Simulation summary

r2SCAN+rVV10 run on C₁₀H₁₀N₂S₆ (No. 2) finished: mean Bader basin volume (C) = 9.1 Å³, mean Bader basin volume (H) = 6.5 Å³, mean Bader basin volume (N) = 10.5 Å³, mean Bader basin volume (S) = 26.7 Å³
r2SCAN run on MoNi3Pt12 (P4/mmm) finished: mean Bader basin volume (Mo) = 11.9 Å³, mean Bader basin volume (Ni) = 10.0 Å³, mean Bader basin volume (Pt) = 15.9 Å³
r2SCAN run on Sr₃ZnGa₂ (No. 65) finished: mean Bader basin volume (Sr) = 21.4 Å³, mean Bader basin volume (Zn) = 35.4 Å³, mean Bader basin volume (Ga) = 38.1 Å³
r2SCAN run on Rh₂SnAs (No. 31) finished: mean Bader basin volume (Rh) = 17.0 Å³, mean Bader basin volume (Sn) = 17.1 Å³, mean Bader basin volume (As) = 16.5 Å³
r2SCAN+rVV10 run on RbLaHgCl6 (P-31c) finished: mean Bader basin volume (Rb) = 29.1 Å³, mean Bader basin volume (La) = 21.0 Å³, mean Bader basin volume (Hg) = 19.8 Å³, mean Bader basin volume (Cl) = 36.1 Å³
r2SCAN run on Mn3CoAsP3 (Pm) finished: mean Bader basin volume (Mn) = 9.7 Å³, mean Bader basin volume (Co) = 10.2 Å³, mean Bader basin volume (As) = 16.5 Å³, mean Bader basin volume (P) = 15.5 Å³
r2SCAN run on V3NiIr2Ga2Al (Amm2) finished: mean Bader basin volume (V) = 10.1 Å³, mean Bader basin volume (Ni) = 16.1 Å³, mean Bader basin volume (Ir) = 21.3 Å³, mean Bader basin volume (Ga) = 13.4 Å³, mean Bader basin volume (Al) = 6.7 Å³
r2SCAN+rVV10 run on tetragonal Ag₂HgI₄ finished: mean Bader basin volume (Ag) = 25.3 Å³, mean Bader basin volume (Hg) = 28.0 Å³, mean Bader basin volume (I) = 43.9 Å³
r2SCAN+rVV10 run on CaLa₂Te₃ (No. 71) finished: mean Bader basin volume (Ca) = 14.8 Å³, mean Bader basin volume (La) = 24.8 Å³, mean Bader basin volume (Te) = 44.6 Å³
r2SCAN run on MgRu₂Sn (No. 123) finished: mean Bader basin volume (Mg) = 5.0 Å³, mean Bader basin volume (Ru) = 20.5 Å³, mean Bader basin volume (Sn) = 16.3 Å³
r2SCAN run on Tb₂BiO₂ (No. 139) finished: mean Bader basin volume (Tb) = 16.0 Å³, mean Bader basin volume (Bi) = 44.0 Å³, mean Bader basin volume (O) = 12.9 Å³
r2SCAN run on BaMg₃Ag₂ (No. 191) finished: mean Bader basin volume (Ba) = 29.8 Å³, mean Bader basin volume (Mg) = 12.7 Å³, mean Bader basin volume (Ag) = 42.7 Å³